Calculated properties

orthorhombic WFeCo₂P₂ [Pmc2₁], -4.5% biaxial strain parallel to (001), zero out-of-plane strain by DFT (PBE) -> magnetic moment per atom 0.41 μ_B/atom
vacancy-ordered double perovskite rubidium hexabromostannate [Fm3̄m], +0.5% (110) biaxial strain by DFT (PBE) -> ΔE vs. the undeformed cell 0.061 meV/atom, mean biaxial stress (tension positive) 0.086 GPa
monoclinic PbGeTe₂ [C2/m], using the SnGeTe₂ cell parameters by DFT (LDA) -> calculated E_g (direct) 0.417 eV
PdVSi2 [Pmc21] by RPBE -> DOS within ~0.2 eV of E_F 0.686 states/eV per atom
rhombohedral ordered Zn₀.₅Hg₀.₅Te [R3m], -1% (0001) biaxial strain by Stillinger-Weber (force field) -> lowest zone-center optical phonon frequency (negative if imaginary) 45.86 1/cm
trigonal ordered Cd₀.₅Hg₀.₅S₀.₇₅Te₀.₂₅ [P3m1] by DFT (PBEsol) -> density 6.476 g/cc, average nearest-neighbor distance ⟨d_NN⟩ 2.564 Å, cell parameter a 4.253 Å, cell length c 13.91 Å, average of the 4 shortest interatomic distances from the Hg site 2.606 Å
GeC [P63mc], on the lattice of SiC by DFT (PBEsol) -> static dielectric constant ε_0 10.0
tetragonal SrSnHf₂O₆ [P4/mmm] by DFT (PBEsol) -> density 7.971 g/cc, average nearest-neighbor distance ⟨d_NN⟩ 2.214 Å, cell parameter a 4.094 Å, cell length c 8.193 Å, average of the 12 shortest interatomic distances from the Sn site 2.915 Å
wurtzite CdSe [P63mc] by TPSS (remark: without LO-TO splitting) -> top zone-centre optical mode 174 1/cm
InBSbAs [P3m1] by SCAN -> DOS within ~0.2 eV of E_F 0.032 states/eV per atom
monoclinic NbNiGe₂Si₂ [C2], under 10 GPa by DFT (PBE) -> DOS within ~0.2 eV of E_F 0.653 states/eV per atom
SrCaSn2O6 [Fm-3m], at 5 GPa by HSE06@PBE -> calculated bandgap energy 3.71 eV